{"formula": "Y2PBrCl2", "sg": "Pmmm", "xc": "r2SCAN", "remark": "doubtful", "mean density of states in a window of roughly ±0.4 eV centred on EF [states/eV per atom]": 0.189}
{"formula": "ordered Hf0.5Zr0.5N", "sg": "#51", "case": "point defect W_{Hf}, doped with 25% tungsten", "xc": "PBEsol", "mean density of states in a window of roughly ±0.4 eV centred on EF [states/eV per atom]": 0.325}
{"formula": "cubic Laves phase YRh2", "case": "point defect La_{Y}, doped with 25% lanthanum", "xc": "LAK", "mean density of states in a window of roughly ±0.4 eV centred on EF [states/eV per atom]": 0.610}
{"formula": "Sr2PtAgAs2", "sg": "#187", "case": "neutral point defect Pt_{Ag}, simulation box of 24 atoms", "xc": "BLYP", "remark": "doubtful: the average over energy may be far from the value at the Fermi level itself, and can even change the other way", "mean density of states in a window of roughly ±0.4 eV centred on EF [states/eV per atom]": 0.382}